Simulation summary

| formula | space group | method | result |
|---|---|---|---|
| C14H20O5 | P2_1 | r2SCAN+rVV10 | C 2p electron count per atom (filled states) 2.8; centroid of the occupied C 2p PDOS (E_VBM = 0) -4.57 eV; H 1s electron count per atom (filled states) 0.7; centroid of the occupied H 1s PDOS (E_VBM = 0) -5.14 eV; O 2p electron count per atom (filled states) 4.7; centroid of the occupied O 2p PDOS (E_VBM = 0) -3.66 eV |
| HfCo2Zn | P4/mmm | r2SCAN | bare plasma frequency ωpl 1.54 eV; root-mean-square Fermi velocity 4.14 ×10⁵ m/s; ρλ 91.3 ×10⁻¹⁶ Ω m²; minimum unscreened plasma frequency 1.43 eV; highest plasma frequency ωp in any direction 1.60 eV; product of resistivity and electron mean free path along the most favourable axis 89.1 ×10⁻¹⁶ Ω m² |
| AgP3S6 | P2/c | r2SCAN+rVV10 | energy separation between the two highest valence bands 0.00 eV |
| RbWOBr4 | C2/m | HSE06 | theoretical energy band gap 1.2 eV |
| LaOs2Si2 | I4/mmm | r2SCAN | partial DOS of La 5d states at EF per eV and La atom 0.46; partial DOS of La 4f states at EF per eV and La atom 0.067; partial DOS of Os 5d states at EF per eV and Os atom 0.49; partial DOS of Si 3p states at EF per eV and Si atom 0.17 |
| Sr4GaP | Cmmm | r2SCAN | formation energy -0.6 eV per atom |
| KNiTc2O8 | C2/m | r2SCAN+U | Vzz at the K nucleus -2.69 ×10²¹ V/m²; potassium electric field gradient (EFG) asymmetry parameter 0.11; abs(CQ) for K 3.92 MHz; highest ν_NQR(K) 1.96 MHz; Vzz at the Ni nucleus -1.29 ×10²¹ V/m²; nickel electric field gradient (EFG) asymmetry parameter 0.25 |
| Yb3GaC | Pm-3m | r2SCAN | theoretical energy band gap 0.0 eV |